Simulation summary

[r2SCAN] AgAsO3 in R-3: net magnetic moment = 0.00 μB per atom
[PBEsol+DMFT at 600 K with a fixed double counting, paramagnetic] FeCoSi in Pnma: paramagnet's gap by DMFT = 0.0 eV, mass enhancement by DMFT = 2.10, electronic heat capacity coefficient γ by DMFT, per formula unit = 26.5 mJ/(mol K²), largest instantaneous local moment along one axis by DMFT = 1.95 μB, paramagnet's largest lasting local moment along one axis by DMFT = 1.02 μB
[r2SCAN+rVV10] Co5SiP2 in I-4m2: formation energy = -0.23 eV per atom
[r2SCAN+rVV10] WAsO4 in P21: volume = 14.3 Å³ per atom
[r2SCAN+rVV10] VSbP in Pmm2 (remark: the magnetic order is undecided): largest atomic moment = 0.95 μB, magnetisation = 0.01 T, size of the spin polarisation at Fermi level = 4 %, lead of parallel spins over the best other order = 0.0 meV per magnetic atom
[r2SCAN] KNaTc2O6 in P4/mmm: density = 5.12 g/cm³, energy above competing phases = 19 meV/atom, cohesive energy = 4.93 eV/atom, states at Fermi level = 0.26 per eV per atom
[a learned potential, quasi-harmonic to first order, on a structure that the potential relaxed and DFT didn't] Au5Pd3 in P-6m2: mean linear thermal expansion at 300 K by a learned potential = 11.9 10⁻⁶/K, mean linear thermal expansion from 300 to 1000 K by a learned potential = 12.1 10⁻⁶/K, mean Grüneisen parameter at 300 K by a learned potential = 2.58, thermal pressure coefficient at 300 K by a learned potential = 6.51 MPa/K, thermal expansion along a at 300 K by a learned potential = 13.2 10⁻⁶/K, thermal expansion along b at 300 K by a learned potential = 13.2 10⁻⁶/K
[the RPA on formation and cohesion (on r2SCAN's orbitals)] In2Sr in P6_3/mmc: cohesive energy by the RPA = 2.67 eV per atom
[r2SCAN+rVV10] As2Te2Se in R-3m: net magnetic moment = 0.00 μB per atom
[r2SCAN] FeSiN2 in Pna2_1: bulk modulus = 205 GPa
[r2SCAN+U] ZrAlScO5 in P-1, spin polarisation off: volume = 10.7 Å³ per atom
[r2SCAN+U+rVV10] NiCo2SnO6 in Pc: calculated least direct gap = 1.25 eV